intermediate of the gas-phase ligand exchange PtF6 + SiH3N(CH3)2 → Pt(N(CH3)2)F5 + SiH3F, triplet, whose only reacting bonds are the old Pt-F and the new Si-F by ωB97X-D3(BJ) → platinum–fluorine distance for the bond that the reaction cleaves 2.09 Å, Pt-F Mayer bond order (bond broken by the reaction) 0.27, silicon–nitrogen distance for the bond that the reaction cleaves 6.00 Å, Si-N Mayer bond order (bond broken by the reaction) 0.00, d(Pt–N) for the bond formed by the reaction 3.26 Å, platinum-nitrogen bond order from Mayer analysis for the bond that the reaction forms 0.00
gas-phase conversion of Pt(CH$_3$O)F$_5$ to Pt(CH$_3$O)$_2$F$_4$ via protonolysis by CH$_3$OH with release of HF by ωB97X-D3(BJ) (remark: a species has a lower, rearranged form) → length of the first reactant's platinum–fluorine bond undergoing reaction 1.86 Å, Mayer bond index for the Pt-F bond that reacts in the first reactant 0.87, q$_{Hirshfeld}$(Pt) in the first reactant 0.91 e